DFT results

calcium zinc vanadium oxide Ca3ZnV2O8 (R-3m) by PET-OMat-S (machine-learned potential) => maximum zone-centre phonon frequency ω_max of the modelled cell 673.0 cm⁻¹
Mg2Sn2GeO8 (C2) by r2SCAN => maximum zone-centre phonon frequency ω_max of the modelled cell 702.1 cm⁻¹, ΔE_mix vs. C2/m Mg2Ge3O8 and C2/m Mg2Sn3O8 18.47 meV per atom
PbMgCd2Zn2Se6 (Cm) by r2SCAN => maximum zone-centre phonon frequency ω_max of the modelled cell 297.4 cm⁻¹
CMo2 (P-3m1) by PET-OMat-S (machine-learned potential) => maximum zone-centre phonon frequency ω_max of the modelled cell 647.8 cm⁻¹
ordered Cd0.5Zn0.5Al0.5In1.5O4 (R3m) by Hartree-Fock => maximum zone-centre phonon frequency ω_max of the modelled cell 750.7 cm⁻¹
magnesium lithium vanadium oxide MgLiVO4 (Cmcm) by r2SCAN+D3(BJ)-ATM => maximum zone-centre phonon frequency ω_max of the modelled cell 923.4 cm⁻¹
intermetallic PtNiCuRu (Pmmm) by PET-OMat-S (machine-learned potential) => maximum zone-centre phonon frequency ω_max of the modelled cell 262.5 cm⁻¹
lanthanum yttrium scandium oxide LaY5Sc2O12 (P1) by r2SCAN => maximum zone-centre phonon frequency ω_max of the modelled cell 624.3 cm⁻¹, ΔE_mix vs. R-3 Y3ScO6 and R-3 La3ScO6 8.219 meV per atom